Calculated properties

| formula | case | functional | remark | result |
|---|---|---|---|---|
| amorphous SiO2 with 4.1 OH/nm² | reaction O-H* + Cu(dmap)2 → O-Cu(dmap)* + Hdmap (Cu(dmap)2 = bis(1-dimethylamino-2-propoxo)copper) at a full inhibitor layer of (dimethylamino)trimethylsilane (bound by SiMe3(NMe2) + H* → SiC3H9* + C2H7N; 2.8 per nm²), 1.45 nm² supercell | r2SCAN+rVV10 | not checked against measurements; one patch of a glass that a learned potential made; the slab has a lower form | transition-state energy relative to the separated reactants 1.23 eV; reaction energy to the adsorbed products, relative to the separated reactants 0.97 eV; ΔE, separated reactants → separated products 1.60 eV |
| amorphous MoO3 with 4.1 OH per nm² (a model of molybdenum's native oxide) | reaction O-H* + HfCl4 → O-HfCl3* + HCl at a full inhibitor layer of ethanol (bound by EtOH + OH* → C2H5O* + H2O; 3.4 per nm²), 1.46 nm² cell | HSE06-D3(BJ)//r2SCAN+rVV10 | not checked against measurements; from a constrained structure, not a true saddle; one patch of a glass that a learned potential made | transition-state energy relative to the separated reactants -0.42 eV; activation barrier from the adsorbed state 1.24 eV; E_TS(inhibited) − E_TS(uninhibited), each at its best site 0.09 eV |
| amorphous Al2O3 slab terminated by 7.2 F per nm² | reaction Hf(NEtMe)4 → Hf(NEtMe)3* + NEtMe* (Hf(NEtMe)4 = tetrakis(ethylmethylamido)hafnium), 2.22 nm² supercell | r2SCAN+rVV10 | this method missed its lab check on barriers; one patch of a glass that a learned potential made; the slab has a lower form | transition-state energy relative to the separated reactants -2.24 eV |
| aminated m-HfO2(001) slab carrying bridge-bonded NH2 (3.8 nm⁻²) and bridge-bonded OH (3.8 nm⁻²) | reaction N-H* + MoO2Cl2 → N-MoO2Cl* + HCl at a full inhibitor layer of aniline (bound by aniline + NH2* → C6H6N* + NH3; 3.8 per nm²), less one molecule per cell,, 1.06 nm² supercell | r2SCAN+rVV10 | not checked against measurements; an unconfirmed saddle; the slab has a lower form | transition-state energy relative to the separated reactants -0.69 eV; activation barrier from the adsorbed state 0.89 eV; E_TS(inhibited) − E_TS(uninhibited), each at its best site 0.16 eV |
| Ru(0001) surface covered by disordered RuO2 with 3.8 OH/nm² (Ru native-oxide model) | reaction O-H* + HfCl4 → O-HfCl3* + HCl at a full inhibitor layer of butanethiol (bound by BuSH + OH* → C4H9S* + H2O; 3.8 per nm²), less one molecule per cell,, 1.57 nm² supercell | r2SCAN+rVV10 | not checked against measurements; its electronic state is in doubt; one patch of a glass that a learned potential made; the reference layer relaxed to a lower form | transition-state energy relative to the separated reactants -0.68 eV; activation barrier from the adsorbed state 1.07 eV; E_TS(inhibited) − E_TS(uninhibited), each at its best site 0.67 eV; reaction energy to the adsorbed products, relative to the separated reactants -0.91 eV; ΔE, separated reactants → separated products -0.58 eV |
| bare Cu(111) | reaction [C4H9S]* + Cu(hfac)2 → hfac* + [C4H9S]Cu(hfac)* (Cu(hfac)2 = bis(hexafluoroacetylacetonato)copper) at a full inhibitor layer of butanethiol (bound by BuSH → C4H9S* + ½ H2; 6.1 per nm²), 1.48 nm² cell | optB88-vdW//r2SCAN+rVV10 | not checked against measurements; a higher saddle may lie on the way; a surface atom is drawn up, over an unknown barrier; an inhibitor lifts off the surface, over an unknown barrier; includes a rearrangement of the surface; the top may be a constrained point on the way into the layer | transition-state energy relative to the separated reactants 0.66 eV |
| bare Ru(10-10) | reaction MoO2Cl2 → MoO2Cl* + Cl* at a full inhibitor layer of (dimethylamino)trimethylsilane (bound by SiMe3(NMe2) → SiC5H14N* + ½ H2; 2.2 per nm²), 0.92 nm² cell | rev-vdW-DF2//r2SCAN+rVV10 | not checked against measurements; its electronic state is in doubt; r2SCAN+rVV10's magnetism here may be an artefact | transition-state energy relative to the separated reactants -3.18 eV; activation barrier from the adsorbed state 0.22 eV; reaction energy to the adsorbed products, relative to the separated reactants -3.47 eV |
| m-ZrO2(-111) hydroxylated with 4.5 bridging OH nm⁻² | reaction Ru(tmm)(CO)3 → Ru(tmm)(CO)2* + CO (Ru(tmm)(CO)3 = tricarbonyl(trimethylenemethane)ruthenium) at a full inhibitor layer of ethanol (bound by EtOH + OH* → C2H5O* + H2O; 4.5 per nm²), 1.33 nm² supercell | r2SCAN+rVV10 | not checked against measurements; a higher saddle may lie on the way; from a constrained structure, not a true saddle; the constraint may raise the top | transition-state energy relative to the separated reactants 2.67 eV; activation barrier from the adsorbed state 3.22 eV; E_TS(inhibited) − E_TS(uninhibited), each at its best site 1.97 eV |
| W(110) (clean surface) | reaction AlEt3 → C6H14Al* + H* (by C-H scission; AlEt3 = triethylaluminium) at a full inhibitor layer of aniline (bound by aniline → C6H6N* + ½ H2; 2.7 per nm²), 1.48 nm² supercell | r2SCAN+rVV10 | not checked against measurements; an unconfirmed saddle; the inhibitors move aside, over an unknown barrier | transition-state energy relative to the separated reactants 0.22 eV; activation barrier from the adsorbed state 1.64 eV; E_TS(inhibited) − E_TS(uninhibited), each at its best site 2.60 eV |
| TiN(111), with a full layer of O in the places of the next N, and H on one O in three | reaction O-H* + WCl5 → O-WCl4* + HCl, 0.93 nm² cell | optB88-vdW//r2SCAN+rVV10 | r2SCAN+rVV10 missed its lab check on barriers; a lower path may exist; other bonds change too | transition-state energy relative to the separated reactants -0.32 eV |
| (0001) face of AlN with NH2 on three quarters of the surface aluminum atoms and NH3 on the remainder, after MoOF4 converts one N-H* site to N-MoOF3* with loss of HF | reaction MoOF3* + H2 → MoHF3(OH)*, 1.00 nm² supercell | optB88-vdW//r2SCAN+rVV10 | not checked against measurements; the polar slab has an unscreened field; the precursor's own reaction is doubtful; the reference surface relaxed to a lower form | transition-state energy relative to the separated reactants 1.78 eV; reaction energy to the adsorbed products, relative to the separated reactants 0.92 eV |
| bare Ir(111) | reaction MoO2Cl2 → MoO2Cl* + Cl* at a full inhibitor layer of (dimethylamino)trimethylsilane (bound by SiMe3(NMe2) → SiC5H14N* + ½ H2; 1.9 per nm²), 1.59 nm² cell | optB88-vdW//r2SCAN+rVV10 | not checked against measurements; from a constrained structure, not a true saddle; the inhibitors move aside, over an unknown barrier; the top may be a constrained point on the way into the layer | transition-state energy relative to the separated reactants -0.28 eV; E_TS(inhibited) − E_TS(uninhibited), each at its best site 1.52 eV |
| Mo(110) (clean surface) | reaction [C6H12BO2]* + MoO2Cl2 → Cl* + [C6H12BO2]MoO2Cl* at a full inhibitor layer of pinacolborane (bound by HBpin → BC6H12O2* + ½ H2; 2.6 per nm²), 1.54 nm² supercell | rev-vdW-DF2//r2SCAN+rVV10 | not checked against measurements; the top may be a constrained point on the way into the layer | transition-state energy relative to the separated reactants 0.46 eV |
| hydroxylated rutile SnO2(110) carrying 4.7 terminal OH per nm² and 4.7 bridging OH per nm² | reaction O-[C3H9Si]* + MoO2Cl2 → O-MoO2Cl* + [C3H9Si]Cl at a full inhibitor layer of (dimethylamino)trimethylsilane (bound by SiMe3(NMe2) + H* → SiC3H9* + C2H7N; 2.3 per nm²), 1.29 nm² supercell | r2SCAN+rVV10 | not checked against measurements; an unconfirmed saddle; sensitive to the slab's thickness | transition-state energy relative to the separated reactants 1.78 eV; activation barrier from the adsorbed state 2.16 eV |
| bare tetragonal W2N(001) in the β-Mo2N structure | reaction Ru(EtCp)2 → C14H17Ru* + H* (by C-H scission, on the surface's metal atoms; Ru(EtCp)2 = bis(ethylcyclopentadienyl)ruthenium), 1.46 nm² supercell | RPBE//r2SCAN+rVV10 | r2SCAN+rVV10 missed its lab check on barriers; crowded by its periodic images; its electronic state is in doubt; the slab has a lower form | transition-state energy relative to the separated reactants -0.13 eV |
| hydroxylated wurtzite ZnO(0001), with 5.6 bridging OH per nm² | reaction O-H* + Ru(EtCp)2 → O-Ru(EtCp)* + EtCpH (Ru(EtCp)2 = bis(ethylcyclopentadienyl)ruthenium) at a full inhibitor layer of (dimethylamino)trimethylsilane (bound by SiMe3(NMe2) + H* → SiC3H9* + C2H7N; 2.8 per nm²), 1.44 nm² cell | optB88-vdW//r2SCAN+rVV10 | not checked against measurements; from a constrained structure, not a true saddle; the polar slab has an unscreened field | transition-state energy relative to the separated reactants 4.20 eV; activation barrier from the adsorbed state 4.86 eV; E_TS(inhibited) − E_TS(uninhibited), each at its best site 3.60 eV |
| amorphous Si3N4 with 4.3 NH2 and 4.3 NH per 100 Å² of surface | reaction [C8H17O3P]H* + Hf(NMe2)4 → [C8H17O3P]Hf(NMe2)3* + HNMe2 (Hf(NMe2)4 = tetrakis(dimethylamido)hafnium) at a full inhibitor layer of octylphosphonic acid (bound by OctPO3H2 + NH2* → PC8H18O3* + NH3; 4.3 per nm²), 1.16 nm² supercell | HSE06-D3(BJ)//r2SCAN+rVV10 | not checked against measurements; from a constrained structure, not a true saddle; its edge-sharing tetrahedra may be unusually reactive; one patch of a glass that a learned potential made; the slab has a lower form | transition-state energy relative to the separated reactants 3.90 eV; activation barrier from the adsorbed state 4.49 eV |
| wurtzite CoO(0001) with 5.7 bridging OH per nm² (a model of cobalt's native oxide) | reaction [C2H5O]* + Hf(NMe2)4 → NMe2* + [C2H5O]Hf(NMe2)3 (Hf(NMe2)4 = tetrakis(dimethylamido)hafnium) at a full inhibitor layer of ethanol (bound by EtOH + OH* → C2H5O* + H2O; 5.7 per nm²), 1.40 nm² cell | r2SCAN+rVV10 | not checked against measurements; an unconfirmed saddle | transition-state energy relative to the separated reactants 1.32 eV; activation barrier from the adsorbed state 1.98 eV |